[DFT-PBEsol] Al3Co3Ta2 (space group P-4m2, no. 115), Pt substitutional on Co (next to 4 Al, 4 Co and 4 Ta), on 1 of 12 sublattice sites: electronic density of states near the Fermi level (within about 0.4 eV) = 0.955 states/eV per atom, spin polarisation of the electronic states near the Fermi level = -1.79 %, maximum site-projected spin moment = 0.793 μ_B